Simulation summary

With linear response in PBEsol, we obtain for Zr3Al2 [P42/mnm] an electron-phonon interaction constant λ of 1.02. Calculations on Ti2NbC2N [P-3m1] (spin-orbit: if heavy) with linear response in r2SCAN yield an electron-phonon interaction constant λ of 0.59. With linear response in r2SCAN, we obtain for ZrMoGe [Cmce] an electron-phonon interaction constant λ of 0.79. Calculations on Ti2Nb2CN3 [R-3m] (spin-orbit: if heavy) with linear response in r2SCAN yield an electron-phonon interaction constant λ of 0.96. Calculations on CaZnAlGe2 [P3m1] (spin-orbit: if heavy) with linear response in r2SCAN yield an electron-phonon interaction constant λ of 0.40. With linear response in PBEsol, we obtain for PaSn4 [P4/mmm] an electron-phonon interaction constant λ of 0.33. Calculations on ZrNb8 [I4/mmm] with linear response in r2SCAN yield an electron-phonon interaction constant λ of 1.69. With linear response in r2SCAN, we obtain for Zr3O4 [P-4m2] an electron-phonon interaction constant λ of 0.46. With linear response in PBEsol, we obtain for LiInGa2 [P4/mmm] an electron-phonon interaction constant λ of 0.82. Calculations on YZr2N3 [P4/nmm] (spin-orbit: if heavy) with linear response in r2SCAN yield an electron-phonon interaction constant λ of 0.82. With linear response in r2SCAN, we obtain for Ti4C3 [Cmmm] (spin-orbit: if heavy) an electron-phonon interaction constant λ of 0.32. With linear response in r2SCAN, we obtain for V5Ga2C3 [R-3m] an electron-phonon interaction constant λ of 0.27. With linear response in r2SCAN, we obtain for AlTi2Nb2N5 [I4/mmm] (spin-orbit: if heavy) an electron-phonon interaction constant λ of 1.19. Calculations on Tc8RhGe [Amm2] with linear response in r2SCAN yield an electron-phonon interaction constant λ of 0.73. Calculations on Pd4Cu3H3 [I4mm] (spin-orbit: if heavy) with linear response in r2SCAN yield an electron-phonon interaction constant λ of 0.39. With linear response in r2SCAN, we obtain for Pd2BeSi [P21] (spin-orbit: if heavy) an electron-phonon interaction constant λ of 0.28.